4H-silicon carbide, boron–phosphorus complex (B_C–P_C) by r2SCAN meta-GGA => binding energy for B_C[0] + P_C[1+] → (B_C-P_C)[1+] (> 0 is attractive) 0.29 eV, binding energy for B_C[1−] + P_C[1+] → (B_C-P_C)[0] (> 0 is attractive) 0.50 eV
IGZO (InGaZnO4) (No. 10), vacancy–hydrogen complex (Vac_In–H_i), alloy in an ordered configuration by PBE0 => binding energy for Vac_In[2−] + H_i[1+] → (Vac_In-H_i)[1−] (> 0 is attractive) 2.22 eV, binding energy for Vac_In[3−] + H_i[1+] → (Vac_In-H_i)[2−] (> 0 is attractive) 2.42 eV
baddeleyite-type hafnia, fluorine–nitrogen complex (F_O–N_i) by HSE06 hybrid DFT (remark: F_O–N_i can rearrange into a lower defect; N_i can rearrange into a lower defect) => binding energy for Fermi level at the host's own trapped hole's level (> 0 is attractive) -0.37 eV, binding energy for EF = Ev + Eg/2 (> 0 is attractive) 0.58 eV, binding energy for neutral pair from neutral constituents (> 0 is attractive) 3.53 eV
wurtzite aluminum nitride, carbon–hydrogen complex (C_N–H_i) by HSE06 hybrid DFT => binding energy for EF = Ev + Eg/2 (> 0 is attractive) 2.05 eV, binding energy for n-type limit, EF = Ec (> 0 is attractive) -0.46 eV, binding energy for neutral pair from neutral constituents (> 0 is attractive) 4.44 eV
m-zirconium dioxide, oxygen divacancy (Vac_O–Vac_O) by r2SCAN meta-GGA => binding energy for Vac_O[2+] + Vac_O[2+] → (Vac_O-Vac_O)[4+] (> 0 is attractive) -0.75 eV, binding energy for Vac_O[1+] + Vac_O[2+] → (Vac_O-Vac_O)[3+] (> 0 is attractive) -0.34 eV, binding energy for Vac_O[1+] + Vac_O[1+] → (Vac_O-Vac_O)[2+] (> 0 is attractive) -0.21 eV, binding energy for Vac_O[0] + Vac_O[1+] → (Vac_O-Vac_O)[1+] (> 0 is attractive) 0.09 eV, binding energy for Vac_O[0] + Vac_O[0] → (Vac_O-Vac_O)[0] (> 0 is attractive) 0.06 eV, binding energy for Vac_O[1−] + Vac_O[0] → (Vac_O-Vac_O)[1−] (> 0 is attractive) 0.25 eV
α-gallium nitride, phosphorus–scandium complex (P_N–Sc_Ga) by HSE06 hybrid DFT => binding energy for P_N[1+] + Sc_Ga[0] → (P_N-Sc_Ga)[1+] (> 0 is attractive) -0.16 eV, binding energy for P_N[0] + Sc_Ga[0] → (P_N-Sc_Ga)[0] (> 0 is attractive) -0.27 eV
alpha-quartz silica (No. 154), aluminum–boron complex (Al_Si–B_Si) by HSE06 hybrid DFT (remark: the host may rearrange around Al_Si–B_Si(+1)) => binding energy for Al_Si[0] + B_Si[1+] → (Al_Si-B_Si)[1+] (> 0 is attractive) 1.22 eV
HZO (HfZrO4) (No. 7), tungsten–vacancy complex (W_Hf–Vac_Hf), alloy in an ordered configuration by HSE06 hybrid DFT (remark: W_Hf–v_Hf can rearrange into a lower defect; v_Hf can rearrange into a lower defect; a level of W_Hf–v_Hf may be missing) => binding energy for EF = Ev + Eg/2 (> 0 is attractive) 1.69 eV